Simulation summary

Formula, Case, Functional, Remark, Result
a free-standing (001) film of 6 cation layers cut from polar orthorhombic (Pca21) HfO2, "polar axis c, 1×2 cell, with 2 × (OH⁻ added on the positive face and H⁺ added on the negative face), doped with 1 Al for Hf and 1 F for O per 52 Å² cell, dopants in the middle layers", LDA on r2SCAN+rVV10 geometries, not checked against measurements, solution energy (taking up corundum and HF and giving off monoclinic HfO2 and H2O) 0.015 eV per Al
unsupported 6-cation-layer (001) slab cleaved from ferroelectric o-ZrO2 (Pca21), "polar axis [001], (1×2) surface cell of 53 Å² with 2 × (OH⁻ adsorbed on the P+ surface, H⁺ on the P− surface) and 2 Al_Zr + 1 V_O, dopants at the slab center", LDA on r2SCAN+rVV10 geometries, not checked against measurements; the doped film is only metastable, Al solution energy referenced to α-Al2O3 and m-ZrO2 1.105 eV per Al